Simulation summary

[HSE06 hybrid DFT] As2 Fe1 K1 O7 [P-1, No. 2]: theoretical direct band gap = 4.18 eV
[HSE06 hybrid DFT] H6 K2 Pd1 [Fm-3m, No. 225]: theoretical direct band gap = 4.54 eV, theoretical band gap in the presence of spin-orbit coupling = 4.35 eV
[HSE06 hybrid DFT] merwinite (tricalcium magnesium disilicate): theoretical direct band gap = 6.85 eV, theoretical band gap in the presence of spin-orbit coupling = 6.81 eV
[r2SCAN meta-GGA] magnesium bisulfate [P21/c, No. 14]: theoretical direct band gap = 6.72 eV
[GW (G0W0 from r²SCAN)] Bi1 O4 Y1 [I41/a, No. 88]: theoretical direct band gap = 2.66 eV, quasiparticle weight at the valence band maximum = 0.71, QP renormalization factor Z_CBM = 0.77, theoretical band gap in the presence of spin-orbit coupling = 2.62 eV, theoretical direct gap Eg,dir with spin-orbit coupling included = 2.69 eV
[r2SCAN meta-GGA] H4 La2 Se1 [R-3m, No. 166]: theoretical direct band gap = 2.50 eV
[HSE06 hybrid DFT] Tm(NO3)3 [P21/c] (remark: 4f levels left out): theoretical direct band gap = 5.35 eV
[HSE06 hybrid DFT] SbNSe [P21/c]: theoretical direct band gap = 2.17 eV, theoretical band gap in the presence of spin-orbit coupling = 1.66 eV, theoretical direct gap Eg,dir with spin-orbit coupling included = 2.13 eV